Simulation summary

According to PET-MAD-S 1.6 (machine-learned potential), scandium indium nitride (Sc₄InN₅) (space group C2/m, no. 12) (biaxially strained by -1.6% in the (001) plane) has a volume per atom of 11.3 Å³ per atom. According to LDA, Ag₂Ga₂Se₃Te (space group P3m1, no. 156) has a volume per atom of 25.6 Å³ per atom. At the PBE+D3(BJ) level, Bi₂Te₂Se (space group R3m, no. 160) shows a volume per atom of 31.6 Å³ per atom. According to PET-MAD-S 1.6 (machine-learned potential), barium strontium germanide (BaSrGe₆) (space group Fm-3m, no. 225) has a volume per atom of 23.4 Å³ per atom. According to PBE, magnesium zinc oxide (MgZnO₂) (space group P4/mmm, no. 123) ([100] axis strained uniaxially by -4.5%) has a volume per atom of 9.7 Å³ per atom. At the PET-OMat-S (machine-learned potential) level, Ni2AuIn2 (space group P3m1) shows a volume per atom of 17.4 Å³ per atom. According to PBE+D3(BJ), bismuth tantalum telluride (BiTaTe₄) (space group Pmn2₁, no. 31) (biaxially strained by -1.6% in the (001) plane) has a volume per atom of 29.9 Å³ per atom. At the LDA level, Sn₂CGe (space group Pmn2₁, no. 31) (at p = 3 GPa) shows a volume per atom of 19.7 Å³ per atom.